Computed values

When Sc3VO6 in Ibca is calculated with r2SCAN+U, the formation energy is -3.6 eV per atom.
When Zr3Cu4Si4 in Immm is calculated with DFT (r2SCAN), the formation energy is -0.6 eV per atom.
We ran DFT (r2SCAN) on In7Te in Fm-3m and found that its formation energy is 0.0 eV per atom.
When ZrTi2Bi in Cmcm is calculated with r2SCAN+rVV10, the formation energy is -0.3 eV per atom.
We ran r2SCAN+U on ZrVO3 in R3c and found that its formation energy is -3.1 eV per atom.
We ran DFT (r2SCAN) on BaZr2O5 in C2/m and found that its formation energy is -3.6 eV per atom.
We ran DFT (r2SCAN) on ThOs2Al2B in P4/mmm and found that its formation energy is -0.6 eV per atom.
We ran DFT (r2SCAN) on Pb7GeO16 in Immm and found that its formation energy is -1.0 eV per atom.
When KMgAs in P4/nmm is calculated with DFT (r2SCAN), the formation energy is -0.9 eV per atom.
When BaPd2S4 in P2_1/m is calculated with r2SCANh, the formation energy is -1.1 eV per atom.
We ran r2SCAN+U on YCrTeO6 in P-31c and found that its formation energy is -2.4 eV per atom.
We ran PBE0 on Ba6HfO8 in Fm-3m and found that its formation energy is -2.8 eV per atom.
We ran DFT (r2SCAN) on ScRh6P4 in P-6 and found that its formation energy is -1.0 eV per atom.
When CuZn2AlSe4 in I-4 is calculated with DFT (r2SCAN), the formation energy is -0.8 eV per atom.
When YF3 in Pm-3m is calculated with DFT (r2SCAN), the formation energy is -4.4 eV per atom. In the lab, YF3 (Pnma) shows a formation enthalpy of -1718.4 kJ/mol (298 K).
We ran DFT (r2SCAN) on CsCuO in Cmcm and found that its formation energy is -1.1 eV per atom.